[HSE06] Cl added to a Ga dangling bond backed by two As and one O, near the interface between Al2O3 and the cation-terminated (001) face of In0.5Ga0.5As, in In0.5Ga0.5As, 0.3 Å from the lower cation-terminated In0.5Ga0.5As(001)/Al2O3 interface (no. 2) (remark: one site in one model; one charge is only metastable; a lower structure may be missing; the passivant also bonds to other atoms; this method missed its lab check): ε(0/-2) − E_VBM, In0.5Ga0.5As = 1.27 eV